First-principles data

1. monoclinic zirconium dioxide(001) (space group P21/c), 5.3 Å film: GGA-PBE mean NN distance 1.995 Å, film thickness t from the outermost nuclear positions 4.509 Å, minimum interatomic distance 1.980 Å
2. LaPtGe(110) (space group I41md), 7.6 Å film: GGA-PBE mean NN distance 2.677 Å, film thickness t from the outermost nuclear positions 6.099 Å, minimum interatomic distance 2.445 Å
3. CaBi2(001) (space group Cmcm), 9.0 Å film: r2SCAN meta-GGA mean NN distance 3.125 Å, film thickness t from the outermost nuclear positions 6.940 Å, minimum interatomic distance 3.014 Å
4. ordered W0.8Mo0.2(010) (space group Fmmm), 4.5 Å film: GGA-PBE mean NN distance 2.597 Å, film thickness t from the outermost nuclear positions 2.105 Å, minimum interatomic distance 2.541 Å
5. B2 ScAg(110), 4.8 Å film: GGA-PBEsol mean NN distance 2.763 Å, film thickness t from the outermost nuclear positions 2.377 Å, minimum interatomic distance 2.763 Å
6. ordered Zr0.5Ti0.5O2(110) (space group C2/m), 7.4 Å film: r2SCAN meta-GGA mean NN distance 1.868 Å, film thickness t from the outermost nuclear positions 6.511 Å, minimum interatomic distance 1.745 Å
7. omega-phase hafnium(0001), 16.2 Å film: DFT-LDA mean NN distance 2.843 Å, film thickness t from the outermost nuclear positions 14.78 Å, minimum interatomic distance 2.806 Å
8. In6Te2Se3S (space group Cm), two-dimensional (2D) nanosheet, 2 layers: r2SCAN+D3(BJ) mean NN distance 2.651 Å, thickness between the outermost atoms 14.57 Å, average interlayer spacing 8.745 Å
9. yttrium tantalate(100) (space group P21), 15.5 Å film: GGA-PBE mean NN distance 2.016 Å, film thickness t from the outermost nuclear positions 14.80 Å, minimum interatomic distance 1.843 Å
10. BaHfO2(11-20) (space group R3m), 3.7 Å film: GGA-PBE mean NN distance 2.098 Å, film thickness t from the outermost nuclear positions 2.732 Å, minimum interatomic distance 1.915 Å
11. ZrRuN2(11-20) (space group R-3m), 9.9 Å film: GGA-PBEsol mean NN distance 2.111 Å, film thickness t from the outermost nuclear positions 8.181 Å, minimum interatomic distance 2.061 Å
12. Tl2Ti2AsPSe10 (space group Cm), two-dimensional (2D) nanosheet, 1 layer: rev-vdW-DF2 mean NN distance 2.439 Å, thickness between the outermost atoms 3.568 Å, a-axis length 7.269 Å, lattice parameter b 20.97 Å